- gas-phase dissociation GaHEt2 → GaHEt + C2H5: CCSD(T)//ωB97X-D3(BJ) (remark: not checked against measurements) bond strength (BDE, 0 K) 3.05 eV
- vapor-phase elimination of atomic F from YF3 to give YF2: CCSD(T)//ωB97X-D3(BJ) (remark: not checked against measurements) bond strength (BDE, 0 K) 6.70 eV
- dissociation of gaseous Ir(SiH3) into Ir and SiH3: ωB97M-V//ωB97X-D3(BJ) (remark: not checked against measurements) bond strength (BDE, 0 K) 3.03 eV
- the gas-phase dissociation GeEtCl2 → GeCl2 + C2H5: r²SCAN-D4//ωB97X-D3(BJ) (remark: not checked against measurements) bond strength (BDE, 0 K) 1.12 eV